{"compound": "Be3GePN5", "space_group": "#1", "method": "DFT (r2SCAN)", "volume [Å3/atom]": 8.3}
{"compound": "Ca3Y3Bi2Te4", "space_group": "#164", "method": "rev-vdW-DF2", "volume [Å3/atom]": 31.0}
{"compound": "Sr2Bi2ZnTi3O12", "space_group": "R3", "method": "hybrid DFT (HSE06)", "theoretical electronic band gap [eV]": 4.34}
{"compound": "Ca3SnTe4", "space_group": "#63", "method": "r2SCAN+rVV10", "volume [Å3/atom]": 32.1}
{"compound": "HfI2", "space_group": "#194", "system": "temperature: 600, bands: hse06, carriers: holes, doping: 19", "method": "strained cells' levels (r2SCAN, without spin-orbit coupling)", "valence-band deformation potential [eV]": 1.1}
{"compound": "K2ThCl6", "space_group": "Cmcm", "system": "no spin", "method": "r2SCAN+rVV10", "mass per unit volume [g/cc]": 3.53, "E_coh [eV atom⁻¹]": 4.26}
{"compound": "Rb2FeGeO4", "space_group": "#82", "method": "r2SCAN+U", "heat of formation [eV atom⁻¹]": -1.86}
{"compound": "BiInGe2Te6", "space_group": "R3", "method": "hybrid DFT (HSE06)", "theoretical electronic band gap [eV]": 1.30}
{"compound": "Y2GaSi", "space_group": "#38", "method": "DFT (r2SCAN)", "bulk elastic modulus [GPa]": 82}
{"compound": "triberyllium diphosphide (Be3P2)", "space_group": "#198", "method": "r2SCAN+rVV10", "mass per unit volume [g/cc]": 2.22, "E_coh [eV atom⁻¹]": 3.91, "experiment": "Be3P2 (α, Ia-3): density = 2.25 g/cm³"}
{"compound": "TaO(AsO4)", "space_group": "#36", "method": "DFT (r2SCAN)", "hydrostatic charge constant (dh) [pC/N]": 5.7, "minimum principal strain per unit electric field along the polar axis [pC/N]": 0.4, "maximum shear piezoelectric coefficient [pC/N]": 2.8, "maximum thickness-shear mode (TSM) coupling k² [%]": 0.1}
{"compound": "Na2Cd3SnO6", "space_group": "Fddd", "method": "hybrid DFT (HSE06)", "theoretical electronic band gap [eV]": 2.25}
{"compound": "InAl2BiSb2(11-20) surface", "space_group": "#156", "method": "r2SCAN+rVV10", "E_vac − E_VBM [eV]": 4.79}
{"compound": "Ti3TaRe4", "space_group": "#229", "method": "DFT (r2SCAN)", "bulk elastic modulus [GPa]": 259}
{"compound": "CoNi(210) surface", "space_group": "#221", "method": "DFT (r2SCAN)", "remark": "perhaps lowered by a distortion", "surface energy per unit area [J/m^2]": 2.35}
{"compound": "dimagnesium plumbide (Mg2Pb)", "space_group": "#136", "method": "hybrid DFT (HSE06)", "net magnetization [Bohr magnetons per atom]": 0.00}